crystal; space group; case; functional; remark; result
SrAsH; #11; -; BEEF-vdW; -; theoretical Eg^dir 0.853 eV
Zr₅Ge₄; #193; substitutional titanium on the zirconium site (Ti_Zr) (7-fold site), site fraction 1/20; vdW-DF3-opt2; -; DOS within ~0.4 eV of EF 0.546 states/eV per atom
ordered Na₀.₅Li₀.₅BaH₃; #123; -; SG4; -; "theoretical widest band gap in the vicinity of the Fermi level 2.012 eV; theoretical HOMO-LUMO energy gap ΔEHL 2.012 eV"
ordered Sc₀.₇₅In₀.₂₅N; #59; (100) surface, 8.0 Å slab; HSE12; -; theoretical Eg^dir 0.749 eV
Pb₆STe₅; #2; neutral sulfur on the tellurium site (S_Te) (site 3 of 3), 24 atoms per supercell; HISS; -; "theoretical widest band gap in the vicinity of the Fermi level 1.295 eV; theoretical HOMO-LUMO energy gap ΔEHL 1.295 eV"
BaSn₂O₃; #74; -; LDA; -; theoretical Eg^dir 0.867 eV
ScIrAl₂; #63; (001) surface, 3.5 Å slab; r²SCAN; -; surface energy γ 1.8 J/m^2
ScHfSb; #129; neutral scandium self-interstitial (Scᵢ), 24-atom supercell, referenced to the pure elements; HSE06; doubtful: it includes the strain energy of another functional's geometry; formation energy 3.3 eV
RbKCdO2; I4mm; (110) surface, 11.3 Å film; HSE06; -; theoretical band gap Eg 3.0 eV
Ti6MoCu; I4/mmm; (100) surface, 6.4 Å film; r²SCAN; -; surface energy γ 2.0 J/m^2
Mo₃Ni₂N; #213; substitutional carbon on the nitrogen site (C_N), site fraction 1/4; r2SCAN+rVV10; -; substitution energy E_sub 1.3 eV
Ta₅Pd; #123; (110) surface, 7.0 Å slab; r²SCAN; -; "⟨dNN⟩ 2.754 Å; slab thickness between the outermost nuclei 4.599 Å; shortest interatomic contact 2.701 Å"